Computed values

Task: estimate the HLE17 result for ZnHgCd2S4 (R3m).
Answer: mean electron mass 0.18 electron masses

Task: estimate the rev-vdW-DF2 result for SnK2Br4 (C2/m) (remark: doubtful: it relaxed to a cell whose proportions differ from the given one's by over 8%).
Answer: mean electron mass 0.58 electron masses

Task: estimate the PBEsol result for Zn2Cu4SiGeSe5S3 (P1).
Answer: mean electron mass 0.10 electron masses

Q: What does LDA give for K2MgSiTe4 (I-4)?
A: The mean electron mass is 0.83 electron masses.

Q: What does r2SCAN give for In2Zn2CdO6 (R3m)?
A: The mean electron mass is 0.18 electron masses.

Q: What does PBEsol give for TlRhNbLi (F-43m)?
A: The mean electron mass is 0.34 electron masses.

Q: What does r²SCAN+SOC give for ZnLi2SiS2Te2 (C2) (remark: doubtful)?
A: The mean electron mass is 0.33 electron masses.

Q: What does r2SCAN give for MgZnGe2As4 (I-4)?
A: The mean electron mass is 0.07 electron masses.

Task: estimate the r2SCAN result for CaCP2 (R-3m).
Answer: mean electron mass 0.77 electron masses

Task: estimate the r²SCAN+D4 result for Al2In3P4As (R3m) (remark: doubtful).
Answer: mean electron mass 0.12 electron masses

Q: What does vdW-DF-C09 give for ZnLi2GeTe2Se2 (P1) (remark: doubtful)?
A: The mean electron mass is 0.56 electron masses.

Task: estimate the PBEsol result for TaLaN2O (Pmc2_1).
Answer: mean electron mass 0.51 electron masses

Task: estimate the r2SCAN result for BaLi2AsP (I4mm).
Answer: mean electron mass 0.41 electron masses

Q: What does SCAN+rVV10 give for Zn2Pb2S3Te (Pm)?
A: The mean electron mass is 0.45 electron masses.

Q: What does optB86b-vdW give for ThLi2K2S4 (C2/m) (remark: doubtful)?
A: The mean electron mass is 0.95 electron masses.

Q: What does LDA give for ordered Li3Sb0.75As0.25 (Pm-3m)?
A: The mean electron mass is 0.35 electron masses.

Q: What does PBEsol give for TlKRb2Cl4 (P2/m)?
A: The mean electron mass is 0.62 electron masses.

Task: estimate the HSE06 result for Al3Ga2InSb6 (P3m1).
Answer: mean electron mass 0.08 electron masses

Task: estimate the MN12-L result for ZnMg3Li4As4 (P-43m).
Answer: mean electron mass 0.33 electron masses

Task: estimate the SCAN result for Te2As2Se (R-3m).
Answer: mean electron mass 0.09 electron masses

Task: estimate the PBEsol result for Bi3Sb3WO12 (R3).
Answer: mean electron mass 0.88 electron masses

Q: What does r2SCAN give for NaKRbFrOBr2 (Imm2)?
A: The mean electron mass is 0.35 electron masses.

Task: estimate the WC result for ScRbSe2 (R-3m).
Answer: mean electron mass 0.61 electron masses

Q: What does SCAN+rVV10 give for ordered Sn0.2Ge0.1Si0.7 (R3m) (remark: doubtful: the gap is so narrow that the bands may be inverted)?
A: The mean electron mass is 0.29 electron masses.